Computed values

TiN (space group Fm-3m), cleavage fracture on a (100) plane decorated with Ni_Ti substitutional defects, 2.79 Ni/nm² (1 per 4 in-plane primitive cells), charge-neutral cell, cleaved between planes 2.12 Å apart, Ti and N in the outermost layer of both faces
functional: PBEsol on rescaled r2SCAN geometries
remark: not checked against measurements
W_sep(with Ni) − W_sep(pure) per Ni atom for rigid cleavage: -0.22 eV
peak cohesive stress in unrelaxed cleavage, approximated by the stress at r2SCAN's peak-stress opening: 31.7 GPa
relative change in cohesive strength vs. the pure crystal (estimated at the r2SCAN peak-stress separation): -5.4 %